Computed values

At the GGA-PBEsol level, LaY4 in No. 87 shows a volume of 31.7 Å³ per atom.

According to r²SCAN, ScAsSb in No. 129 has a volume of 22.8 Å³ per atom.